Calculated properties

Within HSE06, Ga on Ge's site next to In on Ge's site in diamond-cubic Ge (Fd-3m) (net spin 0 μB at charge 0 and 1 μB at charge -1) (remark: the pair isn't bound at some charges) is found to have an ε(-1/0) − Ev of 0.15 eV and an Ec − ε(-1/0) of 0.64 eV.

Within HISS, Os_{In} in bixbyite In2O3 (Ia-3) (In site, CN = 6 (O), d_avg = 2.19 Å, M = 2 μB (q = +3), 3 μB (q = +2), metastable at q = +2) (remark: this method missed its lab check) is found to have an ε(+2/+3) − Ev of 1.19 eV and an Ec − ε(+2/+3) of 2.35 eV.

Within r2SCAN with HSE06 band edges, Ce_{Li} in ferroelectric TaLiO3 (R3c) (remark: less sure for a partly filled d or f shell; the host's gap is unsure; not checked against measurements) is found to have an ε(+2/+3) − Ev of 3.12 eV and an Ec − ε(+2/+3) of 2.32 eV.

Within HSE06 + a hydrogenic model with r2SCAN's band mass, interstitial Ag in Al8SbAs7 (F-43m) (an ordered alloy) (remark: a lower state may be missing; less sure for a partly filled d or f shell; this method missed its lab check) is found to have an ε(0/+1) − Ev of 1.63 eV and an Ec − ε(0/+1) of 0.03 eV.

Within HSE06, Er_{Al} in rhombohedral AlLaO3 (R-3c) (remark: r2SCAN misplaces the host's 4f levels; the host's gap may be too narrow) is found to have an ε(0/+1) − Ev of 0.32 eV and an Ec − ε(0/+1) of 5.16 eV.

Si-for-S substitution in a freestanding monolayer of GaS was studied in HSE06 (remark: such values missed their lab check), where its ε(-2/-1) − Ev equals 3.25 eV, its Ec − ε(-2/-1) equals -0.01 eV and its Fermi-level position of the -1/-2 charge-state transition, with the vacuum level as zero equals -3.52 eV.

Interstitial Cl in ScAl7N8 (Cm) (an ordered alloy) was studied in DD-RSH-CAM (remark: a lower state may be missing; not converged with the cell's size; the guest may have taken a host atom's site; this method missed its lab check), where its ε(+1/+2) − Ev equals 1.78 eV and its Ec − ε(+1/+2) equals 4.23 eV.

Within r2SCAN+rVV10, free-standing 1T-HfS2 monolayer with Ta replacing Hf beside a V_S (remark: such values missed their lab check) is found to have an ε(+1/+2) − Ev of 0.86 eV, an Ec − ε(+1/+2) of 0.77 eV, a Fermi-level position of the +2/+1 charge-state transition, with the vacuum level as zero of -5.85 eV, an ε(0/+1) − Ev of 1.31 eV, an Ec − ε(0/+1) of 0.31 eV and a Fermi-level position of the +1/0 charge-state transition, with the vacuum level as zero of -5.39 eV.

Pt_{Si}–In_{Si} in Si (spin state with total moment 0 μB for defect charge +1 and 1 μB for defect charge 0) was studied in DD-r2SCAN, where its ε(0/+1) − Ev equals 0.39 eV and its Ec − ε(0/+1) equals 0.76 eV.

Within r2SCAN, Ta_{Hf}–Sr_{Hf} in ZrHfO4 (Pc) (ordered alloy, lowest-energy configuration for each charge state) (remark: the spin is unsure; the pair may not be bound; its two charges lie on unlike sites or axes; not checked against measurements) is found to have an ε(-3/-2) − Ev of 4.42 eV, a pressure coefficient of the (-2/-3) transition level relative to the valence band maximum of 15 meV/GPa and a pressure derivative of the (-2/-3) level depth below the conduction-band minimum of -2 meV/GPa.

Vanadium on the Hf site in HfSiO4 (I41/amd) (spin state with total moment 0 μB for defect charge +1 and 1 μB for defect charge 0) was studied in DD-r2SCAN, where its ε(0/+1) − Ev equals 1.40 eV and its Ec − ε(0/+1) equals 7.18 eV.

Ni on Y's site in cubic Y2O3 (Ia-3) (on the Y site with 6 O neighbours at a mean 2.28 Å, net spin 1 μB at charge 0 and 2 μB at charge -1) was studied in HSE06, where its ε(-1/0) − Ev equals 1.33 eV and its Ec − ε(-1/0) equals 4.33 eV.